Calculated properties

Dicobalt hexacarbonyl tert-butylacetylene adsorbed on a full inhibitor layer of aniline (bound by aniline → C6H6N* + ½ H2; 4.5 per nm²) on bare TiN(100) (1.78 nm² cell, gas at 10 Pa) was studied in transition-state theory on rev-vdW-DF2//r²SCAN+rVV10 (remark: not checked against measurements; with estimated vibrations), where its log10 θeq of the intact molecule at 250 °C, neglecting reactions equals -10.7.
Within optB88-vdW//r²SCAN+rVV10, HfCl4 adsorbed on a full inhibitor layer of benzenethiol (bound by PhSH → C6H5S* + ½ H2; 2.0 per nm²), less one molecule per cell, on clean tungsten (110) surface (in-plane cell area 1.48 nm²) (remark: not checked against measurements) is found to have an adsorption energy for molecular (undissociated) adsorption, negative if favourable of -2.84 eV.
Within r²SCAN+rVV10, the reaction C2H5O* + H2O → EtOH + OH* at a full inhibitor layer of ethanol (bound by EtOH → C2H5O* + H*; 5.1 per nm²) on clean C54-TiSi2(001) (in-plane cell area 1.57 nm²) (remark: the reference surface relaxed to a lower form; the saddle may be that of another motion; the slab has a lower form; the surface rearranged as it relaxed) is found to have a Bader atomic charge of the Ti atom taking part in the reaction, at the transition state of 1.49 e and a Bader atomic charge of the H atom taking part in the reaction, at the transition state of 0.62 e.
H2O adsorbed on a full inhibitor layer of 1-hexyne (bound by BuCCH + OH* → C6H9* + H2O; 5.0 per nm²) on OH-terminated amorphous HfO2 (6.7 OH nm⁻²) (in-plane cell area 1.19 nm²) was studied in ωB97M-V//r²SCAN+rVV10 (remark: r2SCAN+rVV10 missed its lab check on layers' densities and losses; one patch of a glass that a learned potential made; the reference surface relaxed to a lower form), where its adsorption energy for molecular (undissociated) adsorption, negative if favourable equals -0.92 eV.